## amorphous SiO2 with 4.1×10¹⁴ F atoms/cm², ligand transfer F* + HI → I* + HF, which hands I to a top Si atom (originally bonded to 3 O and 1 F), 1.45 nm² cell
transition-state theory on HSE06-D3(BJ)//r2SCAN+rVV10 results
remark: r2SCAN+rVV10 missed its lab check on barriers; one patch of a glass that a learned potential made; the surface is metastable, as it has a lower form
log10 of the gas-surface reaction rate per open site in s⁻¹ at 1 Torr and 150 °C, gas phase as the initial state: -17.2
log10 of the gas-surface reaction rate per open site in s⁻¹ at 1 Torr and 250 °C, gas phase as the initial state: -13.5
log10 of the gas-surface reaction rate per open site in s⁻¹ at 1 Torr and 350 °C, gas phase as the initial state: -10.9
common logarithm of the elementary-step rate constant in s⁻¹ at 150 °C, referenced to the adsorbed state: -11.8
common logarithm of the elementary-step rate constant in s⁻¹ at 250 °C, referenced to the adsorbed state: -7.3
common logarithm of the elementary-step rate constant in s⁻¹ at 350 °C, referenced to the adsorbed state: -4.3

## clean Si(111)-(2×2) with adatoms, reaction GeH3CH3(g) → GeH2CH3* + H* (dissociative adsorption; GeH2CH3 goes to the Si rest atom and H to the Si adatom) at an adatom and the nearest rest atom (bare Si and bare Si), 1.54 nm² cell
transition-state theory on rev-vdW-DF2//r2SCAN+rVV10 results
remark: r2SCAN+rVV10 missed its lab check on barriers
common logarithm of the barrier-crossing frequency per free site, in s⁻¹, from the gas at 1 Torr and 400 °C: -1.1
common logarithm of the barrier-crossing frequency per free site, in s⁻¹, from the gas at 1 Torr and 600 °C: -0.3
common logarithm of the barrier-crossing frequency per free site, in s⁻¹, from the gas at 1 Torr and 800 °C: 0.2
common logarithm of the barrier-crossing frequency per free site, in s⁻¹, from the gas at 1 Torr and 1000 °C: 0.6
log k (base 10, s⁻¹) referenced to the adsorbed state, T = 400 °C: 6.6
log k (base 10, s⁻¹) referenced to the adsorbed state, T = 600 °C: 7.7